{"compound": "Ta2O5", "space_group": "Cmmm", "system": "(010) surface, 19.5 Å film", "method": "PBEsol", "mean distance to the nearest neighbour [Å]": 1.933, "distance between the film's outermost nuclei [Å]": 17.52, "shortest distance between two atoms [Å]": 1.880}
{"compound": "tetragonal Sn2Cu2La", "space_group": "#129", "system": "(100) facet, 9.0 Å thick layer", "method": "PBE", "mean distance to the nearest neighbour [Å]": 2.731, "distance between the film's outermost nuclei [Å]": 7.527, "shortest distance between two atoms [Å]": 2.579}
{"compound": "PtGe2", "space_group": "Pnnm", "system": "(010) surface, 9.4 Å film", "method": "PBE", "mean distance to the nearest neighbour [Å]": 2.504, "distance between the film's outermost nuclei [Å]": 7.793, "shortest distance between two atoms [Å]": 2.473}
{"compound": "trigonal Sn2GeSe6", "space_group": "#162", "system": "freestanding sheet, 2 ML", "method": "r2SCAN+D3(BJ)", "mean distance to the nearest neighbour [Å]": 2.605, "height between the outermost atoms [Å]": 9.323, "mean spacing of the layers [Å]": 6.233}
{"compound": "monoclinic InBi2Sb3Te9", "space_group": "#8", "system": "freestanding sheet, 2 ML", "method": "PBE+D3(BJ)", "mean distance to the nearest neighbour [Å]": 3.009, "height between the outermost atoms [Å]": 17.52, "mean spacing of the layers [Å]": 10.02}
{"compound": "cubic SrF2", "space_group": "#225", "system": "(111) facet, 16.9 Å thick layer", "method": "PBE", "mean distance to the nearest neighbour [Å]": 2.526, "distance between the film's outermost nuclei [Å]": 15.19, "shortest distance between two atoms [Å]": 2.516}
{"compound": "orthorhombic FeCo", "space_group": "#74", "system": "(010) facet, 5.9 Å thick layer", "method": "PBEsol", "mean distance to the nearest neighbour [Å]": 2.385, "distance between the film's outermost nuclei [Å]": 3.953, "shortest distance between two atoms [Å]": 2.357}
{"compound": "monoclinic WTaS2Te2", "space_group": "#8", "system": "freestanding sheet, 2 ML", "method": "r2SCAN+D3(BJ)", "mean distance to the nearest neighbour [Å]": 2.530, "height between the outermost atoms [Å]": 9.848, "mean spacing of the layers [Å]": 6.474}
{"compound": "monoclinic ordered NiGe0.5Si0.5", "space_group": "#11", "system": "(010) facet, 6.7 Å thick layer", "method": "PBEsol", "mean distance to the nearest neighbour [Å]": 2.263, "distance between the film's outermost nuclei [Å]": 5.208, "shortest distance between two atoms [Å]": 2.230}
{"compound": "Cu2O", "space_group": "Pn-3m", "system": "(111) surface, 9.8 Å film", "method": "PBEsol", "mean distance to the nearest neighbour [Å]": 1.840, "distance between the film's outermost nuclei [Å]": 8.723, "shortest distance between two atoms [Å]": 1.818}
{"compound": "rhombohedral GeSb2Se2Te2", "space_group": "#160", "system": "freestanding sheet, 2 ML", "method": "rev-vdW-DF2", "mean distance to the nearest neighbour [Å]": 2.888, "height between the outermost atoms [Å]": 23.50, "mean spacing of the layers [Å]": 13.03}
{"compound": "Cu2CoO3", "space_group": "Pmmn", "system": "(100) surface, 3.8 Å film", "method": "PBE", "remark": "not the ground state", "mean distance to the nearest neighbour [Å]": 1.755, "distance between the film's outermost nuclei [Å]": 2.710, "shortest distance between two atoms [Å]": 1.718}
{"compound": "BiSbIBr5", "system": "freestanding sheet", "method": "PBE", "mean distance to the nearest neighbour [Å]": 2.877, "height between the outermost atoms [Å]": 3.556, "lattice constant a [Å]": 7.298, "lattice constant b [Å]": 7.405, "mean distance from I to its 2 nearest neighbours [Å]": 3.069, "mean distance from Br to its 2 nearest neighbours [Å]": 2.881}
{"compound": "β-NiAl", "system": "(110) facet, 10.2 Å thick layer", "method": "PBE", "mean distance to the nearest neighbour [Å]": 2.464, "distance between the film's outermost nuclei [Å]": 8.315, "shortest distance between two atoms [Å]": 2.420}
{"compound": "monoclinic NiAs2", "space_group": "#15", "system": "(001) facet, 7.9 Å thick layer", "method": "PBEsol", "mean distance to the nearest neighbour [Å]": 2.328, "distance between the film's outermost nuclei [Å]": 6.610, "shortest distance between two atoms [Å]": 2.305}
{"compound": "Au2Y3", "system": "slab model of the (100) surface, around 8 angstroms thick, outermost gold swapped out for silver", "method": "PBEsol", "mean distance to the nearest neighbour [Å]": 2.910, "height between the outermost atoms [Å]": 6.093, "distance from a replaced site to the nearest atom of the rest of the film [Å]": 2.932}
{"compound": "trigonal ordered Hg0.5Zn0.5Te", "space_group": "#156", "system": "(11-20) facet, 4.5 Å thick layer", "method": "PBE", "mean distance to the nearest neighbour [Å]": 2.646, "distance between the film's outermost nuclei [Å]": 2.936, "shortest distance between two atoms [Å]": 2.599}
{"compound": "rock-salt ScP", "space_group": "Fm-3m", "system": "(110) surface, 5.6 Å film", "method": "PBEsol", "mean distance to the nearest neighbour [Å]": 2.583, "distance between the film's outermost nuclei [Å]": 3.927, "shortest distance between two atoms [Å]": 2.532}
{"compound": "Cu2Zn", "space_group": "I4/mmm", "system": "(100) surface, 6.6 Å film", "method": "PBEsol", "mean distance to the nearest neighbour [Å]": 2.469, "distance between the film's outermost nuclei [Å]": 5.399, "shortest distance between two atoms [Å]": 2.439}
{"compound": "tetragonal Ni2B", "space_group": "#140", "system": "(101) facet, 8.0 Å thick layer", "method": "r2SCAN", "mean distance to the nearest neighbour [Å]": 2.037, "distance between the film's outermost nuclei [Å]": 6.756, "shortest distance between two atoms [Å]": 1.990}
{"compound": "rhombohedral BiSb", "space_group": "#160", "system": "(11-20) facet, 4.4 Å thick layer", "method": "LDA", "mean distance to the nearest neighbour [Å]": 2.945, "distance between the film's outermost nuclei [Å]": 2.395, "shortest distance between two atoms [Å]": 2.945}
{"compound": "2H-AlAuO2", "system": "(10-10) facet, 10.2 Å thick layer", "method": "PBE", "mean distance to the nearest neighbour [Å]": 1.964, "distance between the film's outermost nuclei [Å]": 9.484, "shortest distance between two atoms [Å]": 1.846}
{"compound": "rhombohedral Sb2Se3", "system": "freestanding sheet, 3 ML", "method": "PBE+D3(BJ)", "mean distance to the nearest neighbour [Å]": 2.830, "height between the outermost atoms [Å]": 25.64, "mean spacing of the layers [Å]": 9.388}
{"compound": "ordered MgSbSe1.5S1.5", "system": "freestanding sheet", "method": "PBE", "mean distance to the nearest neighbour [Å]": 2.474, "height between the outermost atoms [Å]": 3.739, "lattice constant a [Å]": 6.590, "lattice constant b [Å]": 11.42, "mean distance from Se to its 3 nearest neighbours [Å]": 2.716, "mean distance from S to its 3 nearest neighbours [Å]": 2.578}